Simulation summary

gas-phase formation of MoH$_{2}$Cl$_{3}$ and HCl from MoHCl$_{4}$ and H$_{2}$ by protonolysis | transition-state theory with Eckart tunneling on PBE0-D3(BJ)//ωB97X-D3(BJ) (remark: the same calculation in ωB97M-V missed its lab check on rates; a lower saddle may exist) | common logarithm of the high-pressure limiting rate coefficient in cm³ molecule⁻¹ s⁻¹ at 100 °C -24.4 | common logarithm of the high-pressure limiting rate coefficient in cm³ molecule⁻¹ s⁻¹ at 200 °C -21.8 | common logarithm of the high-pressure limiting rate coefficient in cm³ molecule⁻¹ s⁻¹ at 300 °C -20.0 | common logarithm of the high-pressure limiting rate coefficient in cm³ molecule⁻¹ s⁻¹ at 400 °C -18.8
amorphous oxide of In and Ga in the atomic ratio 1:2, O atom (bonded to 2 In and 2 Ga; 3.32 Å from the defect) at interstitial H (charge -1; as a hydroxyl; nearest metals Ga at 2.5 Å, Ga at 2.6 Å, In at 2.9 Å, In at 3.1 Å and Ga at 3.3 Å) | r2SCAN (remark: not checked against measurements; a learned potential made the glass; it may ionize in a larger cell; metals trap two of the electrons, and in HSE06 such forms are almost never as stable as charge +1; without the cell's charged background, about 0.2 eV higher per unit of positive charge; with the core hole its sign may differ) | O 1s binding energy shift in the initial-state approximation, relative to the O mean in the pristine film 0.08 eV | initial-state O 1s core-level shift (CLS) from the same atom's binding energy in the pristine structure 0.04 eV
diamond-cubic Ge in Fd-3m, Mn on Ge's site, neutral, 3 unpaired electrons, 1e20 defects/cm³ | PBEsol (partly with r²SCAN force constants) + T-matrix and Boltzmann transport (remark: the same calculation in r2SCAN missed its lab check; leaves out scattering by the defect's spin or reorientation; from a small supercell, whose images affect the defect strongly; the host's gap nearly or wholly closes in this functional) | lattice thermal conductivity κ$_{L}$ at 200 K 31.8 W/m·K | lattice thermal conductivity κ$_{L}$ at 400 K 18.9 W/m·K | lattice thermal conductivity κ$_{L}$ at 600 K 13.5 W/m·K
adsorbed MoCl$_{5}$ reacting with adsorbed Si to give adsorbed MoCl$_{4}$ plus adsorbed SiCl on the Si-terminated (110) surface of Mo$_{3}$Si precovered with 8.9 Si per nm², surface cell area 1.35 nm² | r²SCAN+rVV10//rev-vdW-DF2 (remark: the same calculation in rev-vdW-DF2 missed its lab check on clean surfaces' barriers; it may split as it lands) | activation energy relative to the separately adsorbed reactants 0.91 eV
B4 ZnO, complex of an Ag substitutional on Zn and a Sn substitutional on Zn, charge +2, spin 1/2, about C1 symmetry, nucleus: Sn with 5 O at 1.96 to 2.15 Å, part of the defect, 3.24 Å from the atom with the most spin | HSE06 | Voronoi spin population of the atom -0.001 electrons | integrated s spin density inside the atomic PAW sphere -0.001 electrons | l = 1 component of the spin population in the atom's PAW sphere -0.001 electrons
adsorbate-free Mo(110), band of the umbrella of CH3 bonded to Ga (one mode per cell) at the reacting site after the step GaMe3 → GaMe2* + Me*, cell area 1.1 nm² | rev-vdW-DF2 (remark: such values missed their lab check in r2SCAN+rVV10; the product may have lower forms) | band position (harmonic approximation) 1152 cm^-1
4H-SiC, complex of a F substitutional on C and a vacant C site, C_k–C_k site pair, M(q = 0) = 1 μ_B, M(q = -1) = 0 μ_B | r2SCAN (remark: such values missed their lab check) | relaxation energy in charge state 0, from the equilibrium geometry of charge state -1 0.63 eV | relaxation energy in charge state -1, from the equilibrium geometry of charge state 0 0.56 eV
an O vacancy near the interface of orthorhombic Hf0.5Zr0.5O2(100) on amorphous SiO2, 1.9 Å into the amorphous SiO2 from interface 1 | HSE06 (remark: one site in one model; a metastable level; this method missed its lab check) | E$_{t}$ − E$_{V}$ (+1/0, o-Hf$_{0.5}$Zr$_{0.5}$O$_{2}$) 1.15 eV
amorphous In-Ga-Zn-O (In:Ga:Zn = 5:1:3), In atom (bonded to 5 O; 3.83 Å from the defect) at an O vacancy holding one H (charge +1; as H on metal; the missing O was bonded to 2 In and 2 Zn; nearest metals In at 1.9 Å, Zn at 2.0 Å, Zn at 2.4 Å, In at 2.6 Å and Ga at 3.5 Å) | r2SCAN (remark: such values missed their lab check, which had only other elements; a learned potential made the glass) | ¹¹⁵In quadrupolar coupling constant C_Q 275 MHz | electric field gradient asymmetry parameter 0.62
monoclinic HfO$_{2}$ in No. 14, complex of a Nb substitutional on Hf and a Sr substitutional on Hf, charge -2, spin 1/2, about C1 symmetry, nucleus: O with 1 Hf at 1.98 Å, 1 Nb at 1.99 Å and 1 Sr at 2.43 Å, 1.99 Å from the atom with the most spin | HSE06 | ¹⁷O hyperfine coupling (A$_{xx}$ + A$_{yy}$ + A$_{zz}$)/3 3.77 MHz | A$_{dip}$(¹⁷O) (A∥ = A$_{iso}$ + 2A_dip) -5.43 MHz | Voronoi spin population of the atom 0.044 electrons | l = 1 component of the spin population in the atom's PAW sphere 0.011 electrons
La diffusion along the Σ5 (210)[001] symmetric tilt grain boundary in fcc Rh | PBEsol (remark: the same calculation in r2SCAN missed its lab check) | vacancy-mediated migration barrier of substitutional La on Rh sites along [001], as an La–vacancy pair 3.45 eV | vacancy-mediated migration barrier of substitutional La on Rh sites along [1$\bar{2}$0], as an La–vacancy pair 4.26 eV
Pt(MeCp)Me3 adsorbed on fluorinated rutile SnO2(110), with 4.7 terminal F and 4.7 bridging F per nm², associative (non-dissociative) adsorption at 0.78 nm⁻² | RPBE-D3//r²SCAN+rVV10 (remark: not checked against measurements; the gap nearly closes, so it's sensitive to the cell and method; depends on the slab's thickness) | binding energy to the surface (negative if bound) -1.37 eV
polar orthorhombic (Pca21) ZrO$_{2}$ with Ge on 6.25% of the cation sites and Ce on 6.25% of the cation sites, fully relaxed, one Zr$_{28}$Ge$_{2}$Ce$_{2}$O$_{64}$ special quasirandom structure (SQS), single-domain, x_1 along the long axis and x_3 along P, with P referenced to fluorite | LDA (remark: not checked against measurements) | piezoelectric strain coefficient d33,f of a laterally clamped film, along c -8.56 pm/V
gaseous Mo(iPr-amd)(C5Me5)(C3H9NSi) (C3H9NSi has SMILES C[Si](C)(C)[N-2]), corresponding to the crystal of space group P21/c with a primitive cell of 8 formula units | rev-vdW-DF2 | dipole moment 2.23 D | mean r(Mo–N) 2.020 angstrom | mean r(Mo–C) 2.366 angstrom
an O vacancy with added S near the interface of amorphous SiO2 on amorphous InGaZnO4, 1.6 Å into the amorphous SiO2 from interface 1 | HISS (remark: one site in one model; not checked against measurements) | dissociation energy for release of a free S atom, defect charge q = +2 in both initial and final states 0.45 eV | dissociation energy for release of a free S atom, defect charge q = 0 in both initial and final states 5.07 eV | detachment energy of sulfur as a free atom when the Fermi level lies at the valence band edge of amorphous InGaZnO$_{4}$ 0.45 eV | energy released on binding a free S atom, with the Fermi level at mid-gap of amorphous InGaZnO$_{4}$ 1.04 eV | detachment energy of sulfur as a free atom when the Fermi level lies at the conduction band edge of amorphous InGaZnO$_{4}$ 4.60 eV
amorphous oxide of Ga and Zn in the atomic ratio 1:5, O atom (bonded to 4 Zn; 3.51 Å from the defect) at an O vacancy (charge 0; the missing O was bonded to 4 Zn; nearest metals Zn at 1.5 Å, Zn at 1.5 Å, Zn at 1.9 Å, Zn at 2.4 Å and Zn at 3.4 Å) | LAK on r²SCAN geometries (remark: such values missed their lab check; a learned potential made the glass) | ¹⁷O quadrupolar coupling constant C_Q 2.90 MHz